Computed values

Within r2SCAN meta-GGA, a Zn atom (bonded to 4 O; 1.91 Å from the defect) at an O vacancy (charge +2; the missing O was bonded to 2 Ga and 1 Zn; nearest metals Ga at 1.8 Å, Zn at 1.9 Å, Ga at 2.7 Å, In at 3.1 Å and Zn at 3.1 Å) in amorphous InGaZnO_x (In/Ga/Zn molar ratio 1/3/6) (remark: such values missed their lab check; a learned potential made the glass) is found to have a ⁶⁷Zn quadrupole coupling constant (C_Q) of 39.8 MHz and an asymmetry ηQ of the quadrupole coupling tensor of 0.49.
A Zn atom (bonded to 4 O; 2.59 Å from the defect) at interstitial H (charge +1; as a hydroxyl; nearest metals Zn at 2.4 Å, Ga at 2.4 Å, Zn at 2.6 Å, In at 2.7 Å and Ga at 3.3 Å) in amorphous InGaZnO_x (In/Ga/Zn molar ratio 1/1/4) was studied in HSE06 on r2SCAN geometries (remark: such values missed their lab check; a learned potential made the glass; includes a lasting rearrangement of the glass), where its ⁶⁷Zn quadrupole coupling constant (C_Q) equals 37.3 MHz.
Within HSE06 on r2SCAN geometries, a Zn atom (bonded to 4 O; 3.05 Å from the defect) at interstitial H (charge -1; as a hydroxyl; nearest metals Zn at 2.4 Å, Zn at 2.5 Å, Zn at 2.7 Å, Zn at 2.8 Å and In at 2.8 Å) in In-Zn-O in the amorphous phase (In:Zn at. ratio 1:5) (remark: such values missed their lab check; a learned potential made the glass; it may ionize in a larger cell; metals trap two of the electrons, and in HSE06 such forms are almost never as stable as charge +1; includes a lasting rearrangement of the glass) is found to have a ⁶⁷Zn quadrupole coupling constant (C_Q) of -29.1 MHz.
A Zn atom (bonded to 4 O; 3.91 Å from the defect) at interstitial H (charge +1; as a hydroxyl; nearest metals Ga at 2.4 Å, Zn at 2.4 Å, Zn at 2.5 Å, Zn at 2.9 Å and Zn at 3.0 Å) in Ga-Zn-O in the amorphous phase (Ga:Zn at. ratio 1:2) was studied in LAK on r2SCAN geometries (remark: such values missed their lab check; a learned potential made the glass; includes a lasting rearrangement of the glass), where its ⁶⁷Zn quadrupole coupling constant (C_Q) equals 28.8 MHz.
A Zn atom (bonded to 4 O; 3.51 Å from the defect) at an O vacancy (charge +2; the missing O was bonded to 1 In and 3 Zn; nearest metals Zn at 2.5 Å, In at 2.8 Å, Zn at 2.9 Å, Zn at 3.0 Å and Zn at 3.1 Å) in In-Zn-O in the amorphous phase (In:Zn at. ratio 1:2) was studied in LAK on r2SCAN geometries (remark: such values missed their lab check; a learned potential made the glass), where its ⁶⁷Zn quadrupole coupling constant (C_Q) equals 10.9 MHz.
Within HSE06 on r2SCAN geometries, a Zn atom (bonded to 5 O at 1.99 to 2.16 Å) in Ga-Zn-O in the amorphous phase (Ga:Zn at. ratio 1:1) (pristine, quenched model 7) (remark: such values missed their lab check; a learned potential made the glass) is found to have a ⁶⁷Zn quadrupole coupling constant (C_Q) of -7.9 MHz.
Within r2SCAN meta-GGA, a Zn atom (bonded to 4 O at 1.95 to 2.02 Å) in amorphous InGaZnO_x (In/Ga/Zn molar ratio 2/1/3) (pristine, quenched model 5) (remark: such values missed their lab check; a learned potential made the glass) is found to have a ⁶⁷Zn quadrupole coupling constant (C_Q) of 19.5 MHz and an asymmetry ηQ of the quadrupole coupling tensor of 0.67.
A Zn atom (bonded to 4 O; 3.29 Å from the defect) at interstitial H (charge -1; as H on metal; nearest metals Ga at 1.5 Å, Ga at 3.3 Å, Zn at 3.3 Å, Ga at 3.3 Å and Ga at 3.4 Å) in amorphous Ga-Zn oxide (Ga:Zn = 2:1) was studied in r2SCAN meta-GGA (remark: such values missed their lab check; a learned potential made the glass; usually not the lowest form at this charge; includes a lasting rearrangement of the glass), where its ⁶⁷Zn quadrupole coupling constant (C_Q) equals 28.1 MHz and its asymmetry ηQ of the quadrupole coupling tensor equals 0.63.
A Zn atom (bonded to 4 O; to 5 O without the defect; 3.29 Å from the defect) at interstitial H (charge +1; as a hydroxyl; nearest metals Ga at 2.3 Å, Zn at 2.3 Å, Zn at 2.7 Å, Ga at 2.8 Å and In at 3.0 Å) in low-density a-InGaZnO4 (ρ = 5.53 g/cm³) was studied in r2SCAN meta-GGA (remark: such values missed their lab check; a learned potential made the glass), where its ⁶⁷Zn quadrupole coupling constant (C_Q) equals 23.6 MHz and its asymmetry ηQ of the quadrupole coupling tensor equals 0.85.
A Zn atom (bonded to 4 O; 2.60 Å from the defect) at interstitial H (charge -1; as a hydroxyl; nearest metals Zn at 2.4 Å, Zn at 2.6 Å, In at 2.7 Å, In at 2.8 Å and In at 2.8 Å) in In-Zn-O in the amorphous phase (In:Zn at. ratio 2:1) was studied in r2SCAN meta-GGA (remark: such values missed their lab check; a learned potential made the glass; it may ionize in a larger cell; metals trap two of the electrons, and in HSE06 such forms are almost never as stable as charge +1), where its ⁶⁷Zn quadrupole coupling constant (C_Q) equals -21.9 MHz and its asymmetry ηQ of the quadrupole coupling tensor equals 0.44.
Within LAK on r2SCAN geometries, a Zn atom (bonded to 4 O; 2.43 Å from the defect) at interstitial H (charge -1; as a hydroxyl; nearest metals Zn at 2.4 Å, Zn at 2.7 Å, Zn at 2.7 Å, In at 2.8 Å and In at 2.9 Å) in In-Zn-O in the amorphous phase (In:Zn at. ratio 1:3) (remark: such values missed their lab check; a learned potential made the glass; it may ionize in a larger cell; metals trap two of the electrons, and in HSE06 such forms are almost never as stable as charge +1; includes a lasting rearrangement of the glass; the sign means little, as η is near 1) is found to have a ⁶⁷Zn quadrupole coupling constant (C_Q) of -20.1 MHz.
Within HSE06 on r2SCAN geometries, a Zn atom (bonded to 4 O; 3.10 Å from the defect) at an O vacancy with one H 3.7 Å away (charge -1; as H on metal; the missing O was bonded to 1 In, 1 Ga and 2 Zn; the metals nearest to the vacant site are Zn at 1.6 Å, In at 2.0 Å, In at 2.2 Å, Zn at 2.3 Å and Ga at 3.0 Å) in amorphous InGaZnO_x (In/Ga/Zn molar ratio 4/2/3) (remark: such values missed their lab check; a learned potential made the glass; it may ionize in a larger cell; metals trap two of the electrons, and in HSE06 such forms are almost never as stable as charge +1) is found to have a ⁶⁷Zn quadrupole coupling constant (C_Q) of 15.9 MHz.
A Zn atom (bonded to 4 O at 1.94 to 2.17 Å) in amorphous In-Ga-Zn oxide (In:Ga:Zn = 5:1:6) (defect-free, quenched sample 7) was studied in r2SCAN meta-GGA (remark: such values missed their lab check; a learned potential made the glass; the sign means little, as η is near 1), where its ⁶⁷Zn quadrupole coupling constant (C_Q) equals 25.0 MHz and its asymmetry ηQ of the quadrupole coupling tensor equals 0.91.
Within r2SCAN meta-GGA, a Zn atom (bonded to 4 O; 3.53 Å from the defect) at an O vacancy (charge +2; the missing O was bonded to 2 Ga and 1 Zn; nearest metals Ga at 1.9 Å, Zn at 2.2 Å, Zn at 3.3 Å, Zn at 3.5 Å and Zn at 3.5 Å) in Ga-Zn-O in the amorphous phase (Ga:Zn at. ratio 1:5) (remark: such values missed their lab check; a learned potential made the glass; includes a lasting rearrangement of the glass; the sign means little, as η is near 1) is found to have a ⁶⁷Zn quadrupole coupling constant (C_Q) of -21.9 MHz and an asymmetry ηQ of the quadrupole coupling tensor of 0.95.
Within r2SCAN meta-GGA, a Zn atom (bonded to 4 O; 3.26 Å from the defect) at interstitial H (charge -1; as a hydroxyl; nearest metals In at 2.2 Å, Zn at 2.3 Å, Zn at 2.3 Å, Zn at 2.5 Å and Zn at 2.8 Å) in amorphous In-Zn oxide (In:Zn = 1:1) (remark: such values missed their lab check; a learned potential made the glass; it may ionize in a larger cell; metals trap two of the electrons, and in HSE06 such forms are almost never as stable as charge +1) is found to have a ⁶⁷Zn quadrupole coupling constant (C_Q) of 22.0 MHz and an asymmetry ηQ of the quadrupole coupling tensor of 0.86.